We ran PBEsol on Zn3Cu2SnO6 in P31m, #157 and found that its formation enthalpy is -1.09 eV per atom. When CO2 in P42/mnm, #136 is calculated with r2SCAN (remark: doubtful: it includes the strain energy of another functional's geometry), the formation enthalpy is -1.35 eV per atom. We ran PBEsol on SnAs2Se2Te2 in I-4m2, #119 and found that its formation enthalpy is 0.02 eV per atom. When HgSn2Pb2Te5 in P1, #1 is calculated with PET-OMAD-S (machine-learned potential), the formation enthalpy is -0.27 eV per atom. When a 2D sheet of GeBiSbSe4 is calculated with PBEsol, the formation enthalpy is -0.25 eV per atom. We ran PBEsol on PbTl5Au6Ba2 in Pm, #6 and found that its formation enthalpy is -0.33 eV per atom. We ran GAM on ZnHg4Se2Te3 in R3m, #160 and found that its formation enthalpy is -0.09 eV per atom. We ran HSE06 on Ag3NiO6 in Cmmm, #65 (remark: doubtful: it includes the strain energy of another functional's geometry) and found that its formation enthalpy is 0.22 eV per atom. We ran LDA on Ag6CdAl in P4/mmm and found that its formation enthalpy is -0.08 eV per atom. We ran vdW-DF3-opt2 on Pt4HfScSi2 in Amm2, #38 and found that its formation enthalpy is -1.09 eV per atom. When TiPt in P4/mmm, #123 is calculated with r2SCAN, the formation enthalpy is -0.97 eV per atom. When CdAu2GeS4 in Amm2, #38 is calculated with BEEF-vdW, the formation enthalpy is -0.15 eV per atom. When Zr3SSe2Te3 in P3m1, #156 is calculated with PET-OMat-S (machine-learned potential) (remark: doubtful: it includes the strain energy of another functional's geometry), the formation enthalpy is -1.15 eV per atom. When InZrN2 in P4/mmm is calculated with PET-OMat-S (machine-learned potential), the formation enthalpy is -0.61 eV per atom. We ran r2SCAN on Ga2Ag2Y in I4/mmm, #139 and found that its formation enthalpy is -0.41 eV per atom. When TlPS3 in Immm, #71 is calculated with PET-OMat-S (machine-learned potential), the formation enthalpy is -0.35 eV per atom. When Cd4SSe2Te in I-4m2, #119 is calculated with r2SCAN, the formation enthalpy is -0.56 eV per atom. When Hg4Se3S in Cc is calculated with PET-MAD-S 1.6+D3(BJ) (machine-learned potential), the formation enthalpy is -0.25 eV per atom. We ran LDA on Ta5Sb in P2/m, #10 and found that its formation enthalpy is -0.03 eV per atom. We ran r2SCAN+D3(BJ) on SiCl2F3I in Cmce and found that its formation enthalpy is -1.99 eV per atom. We ran PET-OMat-S (machine-learned potential) on Zr3V2Se10 in C2/m (remark: doubtful: it includes the strain energy of another functional's geometry) and found that its formation enthalpy is -1.04 eV per atom. We ran vdW-DF2 on C10H4Cl2N4Te4 in P21/c (remark: doubtful: it includes the strain energy of another functional's geometry) and found that its formation enthalpy is 0.11 eV per atom. We ran PET-OMAD-S (machine-learned potential) on KB6 in Pm-3m, #221 and found that its formation enthalpy is -0.01 eV per atom. We ran SevenNet-l3i5+D3(BJ) (machine-learned potential) on H5NCl2 in Imm2, #44 and found that its formation enthalpy is -0.65 eV per atom.